Simulation summary

Task: estimate the HISS result for an N vacancy with added 2 H near the interface of Si2N2O on Si(001) (0.2 Å into the Si from interface 1) (remark: one site in one model; shallow levels aren't counted; the passivant doesn't stay bonded at the defect).
Answer: charge state of lowest formation energy with EF at the silicon valence band edge 1 e and stable charge state at the Si CBM -1 e

Q: What does transition-state theory on HSE06-D3(BJ)//r2SCAN+rVV10 with a ωB97M-V cluster correction give for the reaction SiHCl3(g) → SiHCl2* + Cl* (dissociative adsorption; SiHCl2 goes to the P atom and Cl to the Si atom) at the two atoms of one dimer (bare Si and bare P) on otherwise hydrogen-terminated Si(001) 2x1 surface (2.36 nm² cell) (remark: r2SCAN+rVV10 missed its lab check on barriers)?
A: The log10(rate/s⁻¹) per free site from the gas at 1 Torr, 400 °C is -1.3, the log10(rate/s⁻¹) per free site from the gas at 1 Torr, 600 °C is -0.8, the log10(rate/s⁻¹) per free site from the gas at 1 Torr, 800 °C is -0.4, the log10(rate/s⁻¹) per free site from the gas at 1 Torr, 1000 °C is -0.1, the lg(k/s⁻¹), adsorbed state → TS, at 400 °C is 6.4 and the lg(k/s⁻¹), adsorbed state → TS, at 600 °C is 7.6.

Q: What does optB86b-vdW on r2SCAN geometries give for an interstitial Be atom in hexagonal hafnium metal (P6_3/mmc) (remark: not checked against measurements)?
A: The solution energy of Be relative to bulk Be is 1.78 eV.

Task: estimate the r2SCAN result for an In atom (neighbours O at 2.10, 2.10, 2.11, 2.14 and 2.28 Å; nearest metal In at 3.11 Å; 2.84 Å from the defect) at an O vacancy (charge +2; the missing O was bonded to 2 In and 1 Zn; nearest metals Zn at 2.3 Å, In at 2.3 Å, In at 2.8 Å, In at 3.1 Å and In at 3.2 Å) in amorphous In-Ga-Zn oxide (In:Ga:Zn = 2:1:3) (remark: such values missed their lab check, which had only other elements; a learned potential made the glass).
Answer: ¹¹⁵In quadrupolar coupling constant C_Q 328 MHz and quadrupolar asymmetry 0.31

Q: What does rev-vdW-DF2 give for solid BiNi(thd)2(hfac)3 (molecular crystal, space group P21/c, 4 formula units per primitive cell, an ordered model of a disordered crystal)?
A: The ρ_calc is 1.783 g cm⁻³ and the lattice parameter along the unique axis is 13.444 Å.

Q: What does PBEsol on rescaled r2SCAN geometries give for a suspended 1.08 nm diameter [100]-oriented nanowire of cubic ScAl (Pm-3m) (16 atoms per repeat, as Al8Sc8) (remark: functionals differ widely on its moments; its moments gain little, and may vanish with more k-points)?
A: The maximum magnetic moment per atomic site is 0.00 Bohr magnetons.

Task: estimate the r2SCAN+rVV10 result for t-KNbO3(001) (space group P4mm) between Co-terminated CoAl(001) electrodes in short circuit (16 cation planes thick, ending in NbO2 below and KO above, CsCl-type CoAl strained to fit the film, abrupt single-domain model, polarized toward the top interface, at the interface that the polarization points toward) (remark: not checked against measurements).
Answer: density of atomic contacts across the interface between film-side O and electrode-side Co 6.3 per nm², smallest interatomic separation between film-side O and electrode-side Co 1.94 Å, mean interfacial bond length between film O and electrode Co 1.94 Å, density of atomic contacts across the interface between film-side K and electrode-side Co 31.7 per nm², smallest interatomic separation between film-side K and electrode-side Co 2.39 Å and mean interfacial bond length between film K and electrode Co 3.30 Å

Q: What does r2SCAN give for a regular Si–Si bond with an extra Cl near the interface of SiO2 on Si0.75Ge0.25(001) strained to the silicon lattice (1.6 Å into the Si0.75Ge0.25 from interface 1) (remark: one site in one model; one charge is only metastable; the passivant doesn't stay bonded at the defect; the defect moves or rebonds away from this site; its depth differs with its charge; the same calculation in HSE06 missed its lab check)?
A: The ε(+1/0) − E_VBM, Si0.75Ge0.25 is -0.19 eV.

Task: estimate the PBEsol ΔSCF on r2SCAN geometries result for Na on Ca's site next to interstitial H in CaF2 (Fm-3m) (charge 0, atom: Na with 1 H at 2.18 Å and 8 F at 2.20 to 2.55 Å, part of the defect) (remark: such values missed their lab check, which had only other elements).
Answer: Na 1s XPS chemical shift vs. Na on the Ca site (q = -1) 0.66 eV

Q: What does RPBE//rev-vdW-DF2 give for CH3CH(CH3)NC(CH2)NC(CH2)CH3 on η2-CuAl(001) with mixed Al/Cu termination (cell axes ordered b < c < a) (remark: the same calculation in rev-vdW-DF2 missed its lab check)?
A: The ΔEf (vs. CH4(g), NH3(g), H2(g)) is 9.00 eV.

Task: estimate the r2SCAN result for interstitial Li at the In core of the perfect 60° dislocation in InP (F-43m) (Burgers vector 1/2⟨110⟩, line along ⟨110⟩, glide plane (111), core structure: glide set, with a 5/7 ring and a single period, one defect per 16.7 Å of line).
Answer: nearest-neighbor distance of Li at the dislocation core, charge state +1 2.50 Å, Löwdin atomic charge of Li at the dislocation core (defect charge state +1) 0.75 e, distance from the dislocation core center to the most stable site, q = +1 6.7 Å and percentage excess in Voronoi volume, in the pristine core, at its preferred site in charge state +1 -3.8 %

Task: estimate the r2SCAN molecular dynamics result for the recoil ejection of Hf from the surface of hydroxylated monoclinic HfO2(-111), with 2.3 terminal OH and 2.3 bridging OH per nm², then modified (OH replaced by Cl: 0.8 per nm²) (kick along the outward normal to the Hf atom, which has 6 Hf-O and 1 Hf-Cl bonds to the surface and lies 1.91 Å below the highest atom, 1.31 nm² cell at 0 K, one trajectory after a recoil of 23.75 eV, the departing fragment being the kicked atoms with any ligands that hung on them, less any that have broken away).
Answer: KE_⊥ of the departing fragment at 10.3 fs 21.85 eV, KE_⊥ of the departing fragment at 20.8 fs 18.37 eV, KE_⊥ of the departing fragment at 32.8 fs 14.42 eV, KE_⊥ of the departing fragment at 46.3 fs 10.42 eV, KE_⊥ of the departing fragment at 64.3 fs 5.93 eV and KE_⊥ of the departing fragment at 86.8 fs 2.70 eV

Task: estimate the RPBE//rev-vdW-DF2 result for SiCl4(ads) on Si-terminated t-MoSi2(112) with preadsorbed Si (16.9 nm⁻²) (1.24 nm² cell) (remark: the same calculation in rev-vdW-DF2 missed its lab check on clean surfaces; the surface itself rearranges; the layer rearranges into a lower form than its reference; the layer has a lower arrangement that the search missed).
Answer: adsorption energy E_ads (negative = bound) 0.29 eV and change in adsorbate binding energy from the clean surface (positive = weakened, negative = strengthened) 0.07 eV

Task: estimate the HSE06 result for a complex of P on the N site and an interstitial F atom in wurtzite gallium mononitride (P6_3mc) (net spin 1 μB at charge 0 and 0 μB at charge -1) (remark: one charge is never the lowest (negative U); such barriers missed their lab check, and real ones can be far lower).
Answer: classical electron trapping barrier from configuration-coordinate potential energy curves, defect charge 0 before capture 0.21 eV, activation barrier for capture of an electron at charge 0, Marcus model 0.41 eV and Marcus barrier height for hole trapping at the defect with charge -1 0.04 eV

Q: What does r2SCAN+rVV10//rev-vdW-DF2 give for O2 adsorbed on Rh(111) precovered with hexafluoroacetylacetonate at 1.3 per nm² (1.57 nm² cell, hfac: hexafluoroacetylacetonate) (remark: the same calculation in rev-vdW-DF2 missed its lab check on clean surfaces; the slab's lower magnetic state isn't used)?
A: The adsorption energy E_ads (negative = bound) is -1.72 eV.

Q: What does r2SCAN give for an O atom (neighbours Ga at 1.88 Å (which has 3 O), In at 2.07 Å (5 O), In at 2.10 Å (6 O); 2.94 Å from the defect) at an O vacancy (charge 0; the missing O was bonded to 2 In, 1 Ga and 1 Zn; nearest metals Ga at 1.4 Å, In at 2.0 Å, In at 2.2 Å, Zn at 2.6 Å and Ga at 3.2 Å) in amorphous phase of In-Ga-Zn-O with 3:1:1 cation stoichiometry (remark: such values missed their lab check; a learned potential made the glass; it may ionize in a larger cell)?
A: The ¹⁷O quadrupole coupling C_Q (eQV_zz/h) is 4.89 MHz and the quadrupolar asymmetry is 0.15.

Q: What does r2SCAN give for O-site N in amorphous In-Ga mixed oxide ([In]:[Ga] = 1:5) (charge 0, with N bonded to Ga at 1.89 Å, Ga at 1.96 Å, Ga at 1.97 Å) (remark: a learned potential made the glass)?
A: The net atomic charge of that N from Bader analysis is -1.13 e.

Q: What does transition-state theory on rev-vdW-DF2//r2SCAN+rVV10 give for the etch step (*Si)GeF3 → *SiF + GeF2(g) (GeF2 leaving) on (111) surface of silicon with every outermost atom terminated by a single hydrogen atom (1.15 nm² cell) (remark: r2SCAN+rVV10 missed its lab check on barriers)?
A: The log10(k/s⁻¹) for barrier crossing at 25 °C is -2.2, the log10(k/s⁻¹) for barrier crossing at 250 °C is 4.4 and the log10(k/s⁻¹) for barrier crossing at 600 °C is 7.9.

Q: What does HSE06 ΔSCF on r2SCAN+rVV10 geometries give for a surface Zn atom (bonded to H and 3 O; 1.2 Å below the adsorbate-free surface's top heavy atom) beside reacted trisilylamine (split into H8NSi3 (on O and Zn) and H (on Zn)) on hydroxylated wurtzite ZnO(0001) surface with 5.6 OH per nm² in bridge sites (coverage 0.92 per nm²) (remark: its lab check passed, but had no case like this; the slab has an unscreened polarization field; the slab's own field lowers the top's lines by roughly 0.2 eV against the substrate's; its calibration, in a metal, may not carry over; other products may be lower)?
A: The EB(Zn 2p3/2) (adsorbate-free surface E_vac = 0, calibrated to one experimental line) is 1024.02 eV.

Q: What does PBE0-D3(BJ)//ωB97X-D3(BJ) give for the gas-phase reaction Hf(MeCp)2(CH3)2 + Si(OH)(CH3)(OSiH3)2 → Hf(OSi(CH3)(OSiH3)2)(MeCp)2(CH3) + CH4 (second reactant: a molecular model of a silanol beside a methyl; surface modeled: a low-k organosilicate) (remark: not checked against measurements)?
A: The enthalpy barrier at 298 K with respect to the free reactants on the singlet potential energy surface is -3.9 kJ mol⁻¹.

Q: What does HSE06 on r2SCAN+rVV10 geometries give for B-La co-doped wurtzite AlN with 12.5% B and 12.5% La on the cation sites (stress-free, one quasi-random Al36B6La6N48 cell, uniform polarization reversal through the layered hexagonal structure)?
A: The calculated energy gap (at the transition state) is 2.53 eV.

Task: estimate the rev-vdW-DF2 result for atomic N on the Ru(10-10) surface (the most weakly bound atom of an adsorbed layer of 4.3 N atoms/nm² (3 per cell), with the others left on the surface, most stable site).
Answer: perpendicular height of nitrogen measured from the outermost atoms of the clean surface 0.95 Å, nearest-neighbor N–Ru distance 1.90 Å, shortest distance from this nitrogen atom to another nitrogen atom of the layer 3.54 Å and Bader charge on N -0.81 e

Task: estimate the RPBE//rev-vdW-DF2 result for the dissociation of adsorbed SiH3Cl into adsorbed SiH3 and Cl on CH2CHCH2-precovered Ni/Si-terminated NiSi(111) (1.7 CH2CHCH2/nm²) (1.16 nm² cell) (remark: the clean surface was searched harder than the layer; it binds differently on the clean surface).
Answer: transition-state destabilization relative to the clean surface, both energies referenced to the gas (positive = less stable) -0.28 eV

Q: What does optB88-vdW//rev-vdW-DF2 give for the reaction Ir(EtCp)(chd)* → Ir(cyclo[C(CH2CH2)CHCHCHCH])(chd)* + H* on Ir(100) (chd: 1,3-cyclohexadiene) (remark: the same calculation in rev-vdW-DF2 missed its lab check; an adsorbed state has a lower form, perhaps behind a barrier)?
A: The activation energy from the adsorbed reactant is 0.80 eV.